Simulation summary

When the (11-20) facet of CdTlAsBr<sub>6</sub> [No. 149] (13.9 Å film) is calculated with HISS+SOC (remark: doubtful: it includes the strain energy of another functional's geometry), the γ<sub>surf</sub> is -0.02 J m-2. We ran r2SCAN+rVV10 on Si substituting for Ga in In5GaSe3S3 [P3m1] (1 in 4) (remark: doubtful: the moment doesn't fit the electron count, so bands are partly filled on this k-mesh) and found that its total spin magnetic moment of the cell is 0.777 Bohr magnetons and its maximum site-projected spin moment is 0.102 Bohr magnetons. We ran DFT-PBEsol on the neutral Li interstitial in LaBrI<sub>2</sub> [No. 11] (32-atom cell, from the pure elements) and found that its energy of formation is -0.15 eV. When the (100) surface of ScRhAu2 [I4/mmm] (7.8 Å film) is calculated with DFT (r2SCAN), the mean NN distance is 2.692 Å, the geometric slab thickness excluding atomic radii is 6.000 Å and the minimum nearest-neighbour distance is 2.556 Å. When the (001) facet of Ni<sub>4</sub>Co<sub>3</sub>Fe<sub>2</sub> [No. 12] (10.5 Å film) is calculated with SevenNet-l3i5 (machine-learned potential), the γ<sub>surf</sub> is 2.29 J m-2. We ran PET-OMat-S (machine-learned potential) on Al<sub>6</sub>Zn<sub>3</sub>La<sub>2</sub> [No. 189] and found that its cell volume per atom is 20.4 Å³/atom. We ran DFT (LDA) on Co<sub>5</sub>MoWNb [No. 38] and found that its electronic DOS in a window of about ±0.4 eV centered on the Fermi energy is 1.149 states/eV per atom, its DOS spin polarization near E<sub>F</sub> is -0.19 % and its maximum site-projected spin moment is 0.365 Bohr magnetons. We ran DFT (r2SCAN) on the (11-20) surface of BaMgPdAl [R3m] (8.9 Å film) and found that its γ<sub>surf</sub> is 0.76 J m-2. When the (001) facet of CdK<sub>2</sub>GeSe<sub>4</sub> [No. 121] (10.2 Å film) is calculated with hybrid DFT (HSE06), the calculated band gap E<sub>g</sub> is 0.58 eV. When CuPd<sub>8</sub> [No. 139] is calculated with hybrid DFT (HSE06), the calculated band gap E<sub>g</sub> is 0.00 eV. When MoW<sub>2</sub>N<sub>3</sub> [No. 5] is calculated with r2SCAN+SOC, the electronic DOS in a window of about ±0.4 eV centered on the Fermi energy is 0.536 states/eV per atom. We ran Stillinger-Weber (force field) on Zn3CdSSe2Te [Ima2] and found that its cell volume per atom is 24.7 Å³/atom.